DFT results

crystal	symmetry	system	measured	theory	remark	result
H-transfer step from adsorbed CH$_{3}$CH$_{2}$CH$_{2}$CH to the Rh(111) surface, CH$_{3}$CH$_{2}$CH$_{2}$CH* → CH$_{3}$CH$_{2}$CH$_{2}$C* + H*	-	-	-	r2SCAN+rVV10//rev-vdW-DF2	not checked against measurements; the slab's lower magnetic state isn't used	ΔE$_{rxn}$ (species adsorbed separately) -0.85 eV
fluorinated wurtzite ZnO(10-10), with 11.9 F per nm²	-	ligand transfer F* + SnCl4 → Cl* + SnFCl3, which hands Cl to a top Zn atom (originally bonded to 4 F and 1 O), 1.34 nm² cell	-	r2SCAN+rVV10	the surface is metastable, as it has a lower form	length of the newly formed Cl-Zn bond in the product 2.27 Å
m-ZrO$_{2}$($\bar{1}$11) hydroxylated with 4.5 bridging OH nm⁻²	-	reaction Ru(tmm)(CO)3 → Ru(tmm)(CO)2* + CO (Ru(tmm)(CO)3 = tricarbonyl(trimethylenemethane)ruthenium) at a full inhibitor layer of butanethiol (bound by BuSH + OH* → C4H9S* + H2O; 3.0 per nm²), less one molecule per cell,, cell footprint 1.33 nm²	-	optB88-vdW//r2SCAN+rVV10	not checked against measurements; other bonds change too	reaction energy to the adsorbed products, relative to the separated reactants 0.08 eV; ΔE$_{r}$ for non-interacting reactants going to non-interacting products 0.50 eV
gas-phase dissociative electron attachment e⁻ + Ni(CO)3(NCMe) → Ni(CO)2(NCMe)⁻ + CO	-	NCMe: acetonitrile	-	ωB97M-V//ωB97X-D3(BJ)	not checked against measurements	0 K thermochemical limit for the reaction 0.83 eV
amorphous oxide with a metal composition of In:Ga:Zn = 2:1:3	-	O atom (bonded to 2 In and 2 Zn; 2.82 Å from the defect) at an O vacancy holding one H (charge +1; as H on metal; the missing O was bonded to 2 In and 1 Zn; nearest metals Zn at 1.8 Å, In at 2.0 Å, In at 2.3 Å, In at 3.3 Å and Zn at 3.5 Å)	-	LAK on r2SCAN geometries	such values missed their lab check; a learned potential made the glass	¹⁷O C_Q -1.87 MHz
Si(100) 2×1 with both atoms of every dimer bearing one H, and I in place of 3.4 H per nm²	-	removal of one surface atom as SiI4(g), simulation cell with a 1.18 nm² cross-section parallel to the surface	-	rev-vdW-DF2//r2SCAN+rVV10	not checked against measurements; an upper bound	removal energy at the easiest site found, with any ligands taken from the surface 7.24 eV
isolated neutral Rh–Re diatomic system	-	lowest-energy state found, with respect to the isolated atoms	-	scalar-relativistic MP2	not checked against measurements; lacks spin-orbit coupling, which matters here	two-body interaction energy at 1.1 Å separation 141.2 eV; two-body interaction energy at 1.2 Å separation 84.47 eV; two-body interaction energy at 1.3 Å separation 49.27 eV; two-body interaction energy at 1.4 Å separation 27.57 eV
HfZrO$_{4}$	Pc	Ti$_{\mathrm{Hf}}$ defect, polar orthorhombic phase, Hf and Zr in alternate (001) planes, charge +2, spin 1, about C1 symmetry, nucleus: Zr with 7 O at 2.10 to 2.23 Å, 2.19 Å from the atom with the most spin	-	DD-PBE0 on HSE06 geometries	hardly checked against measurements for such a metal; a lower, rearranged state exists; the isotropic part is numerically unsure by about 3 MHz; the isotropic part lacks core polarization	⁹¹Zr isotropic hyperfine coupling constant 5.72 MHz
amorphous In-Ga oxide (In:Ga = 1:5)	-	Ga atom (bonded to 4 O; 3.55 Å from the defect) at an O vacancy holding one H (charge +1; as H on metal; the missing O was bonded to 1 In and 3 Ga; nearest metals Ga at 2.0 Å, In at 2.3 Å, Ga at 2.4 Å, Ga at 2.9 Å and In at 3.6 Å)	-	r2SCAN	such values missed their lab check; a learned potential made the glass	quadrupole interaction constant C_Q of the ⁷¹Ga nucleus 19.9 MHz; asymmetry η$_{Q}$ of the quadrupole coupling tensor 0.71
Mo	Im$\bar{3}$m	Ni$_{\mathrm{Mo}}$ defect	-	r2SCAN	not checked against measurements	Ni defect formation energy (reference: elemental bulk Ni) 0.99 eV
O dangling bond (backed by one Si) near the interface of SiO2 on Si(001) under 1.5% biaxial tension	-	at a depth of 5.4 Å in amorphous SiO$_{2}$ from interface 1	-	HSE06	one site in one model	net spin moment, q = 0 1 Bohr magnetons; length of the shortest bond formed by the O atom, with Si, charge state 0 1.653 Å; q$_{IAO}$(O), charge state 0 -0.51 e; largest atomic Hirshfeld spin population, on O, charge state 0 0.87 Bohr magnetons
borosilicate glass B-O scission by HF (aqueous, cluster model BF$_{2}$-OSi(OH)$_{3}$)	-	3 additional explicit H₂O, etchant at 1 mol L⁻¹, associative reaction path	-	PBE0-D3(BJ)/SMD//B3LYP-D4	this method missed its lab check; in ωB97M-V/SMD it lies below a neighboring minimum, so is no barrier from that side	activation free energy ΔG‡ from the isolated reactants to TS1 at 25 °C (H transfer with formation of the B-F bond) 12.0 kJ/mol
bromine adatom on the aluminum-terminated Al$_{3}$Ti(110) surface	-	-	-	detailed balance with unit sticking on r2SCAN+rVV10//rev-vdW-DF2	the same calculation in rev-vdW-DF2 missed its lab check on binding energies	log₁₀ of the desorption rate coefficient in s⁻¹ at 200 °C -20.6; log₁₀ of the desorption rate coefficient in s⁻¹ at 300 °C -14.6; log₁₀ of the desorption rate coefficient in s⁻¹ at 400 °C -10.4
bare Co(0001)	-	reaction Ru(EtCp)(NC4H4) → Ru(EtCp)* + NC4H4* (Ru(EtCp)(NC4H4) = (ethylcyclopentadienyl)(pyrrolyl)ruthenium), 0.84 nm² cell	-	RPBE//r2SCAN+rVV10	not checked against measurements	reaction energy to the adsorbed products, relative to the separated reactants 0.37 eV
4H-SiC(000$\bar{1}$) with bilayer-height steps and H termination away from the reaction site	-	reaction H2O(g) → OH* + H* (dissociative adsorption; OH goes to the Si atom and H to the C atom) at an atom of a step's edge and a top atom bonded to it (bare Si and bare C), cell cross-section 2.62 nm² parallel to the surface	-	r2SCAN+rVV10	this method missed its lab check on barriers	forward reaction barrier from the adsorbed state 0.14 eV; E$_{TS}$ relative to separated reactants -0.86 eV; energy barrier of the reverse step 3.02 eV
non-crystalline In-Ga oxide of metal composition In:Ga = 1:1	-	O atom (bonded to 3 In and 1 Ga; 2.66 Å from the defect) at an O vacancy (charge +2; the missing O was bonded to 3 In; nearest metals In at 1.9 Å, In at 2.3 Å, In at 2.4 Å, In at 3.1 Å and Ga at 3.2 Å)	-	HSE06 on r2SCAN geometries	such values missed their lab check; a learned potential made the glass	¹⁷O C_Q 1.50 MHz
perovskite compound BaZrO$_{3}$	-	(001)-oriented film under -1% biaxial strain, space group I4/mcm, pseudocubic axes with a ≤ b, single domain, 0 K, constant strain	-	r2SCAN+rVV10 with PBEsol's Born charges and ε∞	not checked against measurements	isotropic average of the static dielectric tensor 42.6; total (electronic + ionic) out-of-plane dielectric constant 50.5; static ε$_{r}$ (E ∥ a) 38.7; static dielectric tensor component ε$_{bb}$ 38.7; total (ionic + electronic) dielectric constant in the c direction 50.5
the reaction CH2NH* → CHNH* + H* on Al-terminated θ-CuAl2(001)	-	-	-	rev-vdW-DF2	this method missed its lab check	E$_{a}$ from the adsorbed reactant 1.42 eV; energy of the activated complex relative to the reactant in the gas phase -1.12 eV
near-interface Si dangling bond with two C and one N back-bonds at nitrided SiO$_{2}$ on 4H-SiC(11$\bar{2}$0)	-	0.6 Å into the 4H-SiC from interface 1, total charge 0, reaction: Si• + HCl → Si-Cl + H	-	RPBE	one path at one site in one model; the products have a lower arrangement; not checked against measurements	energy of the final state with respect to the neutral dangling bond plus free HCl 1.28 eV
amorphous In-Ga-Zn oxide (In:Ga:Zn = 2:1:1)	-	H atom (of a hydroxyl; nearest O at 0.992 and 1.74 Å; its O has Ga at 1.95 Å (which has 4 O), Zn at 2.08 Å (4 O), Zn at 2.10 Å (5 O)) at interstitial H (charge -1; as a hydroxyl; nearest metals Ga at 2.3 Å, Ga at 2.4 Å, Zn at 2.6 Å, Zn at 2.6 Å and Zn at 2.6 Å)	-	HSE06 on r2SCAN geometries	such values missed their lab check, which had only other elements; a learned potential made the glass; it may ionize in a larger cell; metals trap two of the electrons, and in HSE06 such forms are almost never as stable as charge +1	²H quadrupole coupling C_Q (eQV_zz/h) 0.210 MHz; asymmetry η$_{Q}$ of the quadrupole coupling tensor 0.08
wurtzite AlN co-doped with Zn (6.25% of cation sites) and W (2.08% of cation sites)	-	no applied stress, one SQS realization with cell contents Al$_{44}$Zn$_{3}$WN$_{48}$	-	LDA	-	piezoelectrically stiffened longitudinal sound velocity along the c axis 9.93 km s⁻¹
CsCl-type YMg	-	-	a = 3.79 Å (CsCl type, 298 K)	PBEsol	-	lattice parameter a 3.759 Å
non-crystalline In-Zn oxide of metal composition In:Zn = 1:1	-	In atom (bonded to 5 O; 2.10 Å from the defect) at an O vacancy (charge +2; the missing O was bonded to 2 In and 1 Zn; nearest metals In at 2.0 Å, In at 2.1 Å, Zn at 2.8 Å, Zn at 3.3 Å and Zn at 3.5 Å)	-	r2SCAN	not checked against measurements; a learned potential made the glass; without the cell's charged background, about 0.2 eV higher per unit of positive charge; with the core hole its sign may differ	initial-state In 1s core-level shift (CLS) from the mean In binding energy in the defect-free film 0.03 eV; initial-state In 1s core-level binding energy shift relative to the same atom in the defect-free structure 0.28 eV
Cu6 adsorbed on the α-cristobalite SiO$_{2}$(101) surface with 4.9 Si-H groups per nm²	-	lowest in energy among the heaped or upright isomers	-	r2SCAN+rVV10	-	minimum Cu–Cu distance within the cluster 2.30 Å; shortest distance to a surface H atom 1.55 Å; Bader net charge on the supported cluster (positive = electron-deficient) 0.06 e; cluster net spin magnetic moment from Hirshfeld analysis 0.0 Bohr magnetons; E$_{adh}$, frozen free-cluster reference (positive = bound) 2.37 eV